Calculated properties

LAK with a full core hole on r2SCAN geometries run on gallium zinc oxide (amorphous, 1 Ga per 1 Zn), O atom (neighbours Ga at 1.82 Å (which has 4 O), Ga at 1.83 Å (4 O), Zn at 1.93 Å (4 O)), quenched sample no. 5, free of defects, convolved with a 1 eV broadening function, energies calibrated on the observed peak of ZnO (remark: not checked against measurements; a learned potential made the glass) finished: peak absorption cross section at the oxygen K edge (1st peak out of 2) = 1.20 Mb, X-ray absorption cross-section σ at the 2nd of 2 O K-edge peaks = 1.08 Mb
r2SCAN with a full core hole run on amorphous phase of In-Ga-Zn-O with 1:3:6 cation stoichiometry, O atom (neighbours Ga at 1.86 Å (which has 4 O), Ga at 1.90 Å (4 O), Zn at 2.05 Å (4 O), Zn at 2.10 Å (4 O)), quenched sample no. 8, free of defects, convolved with a 1 eV broadening function, energies calibrated on the observed peak of ZnO (remark: not checked against measurements; a learned potential made the glass) finished: peak absorption cross section at the oxygen K edge (1st peak out of 2) = 1.39 Mb, X-ray absorption cross-section σ at the 2nd of 2 O K-edge peaks = 1.38 Mb